Computed values

wurtzite ZnO (P6₃mc, no. 186); PBE+D3; energy of the magnesium compound's zinc blende above its rock salt in PBE+D3: 327 meV per formula unit; energy of the host's rock salt above its zinc blende in PBE+D3: 199 meV per formula unit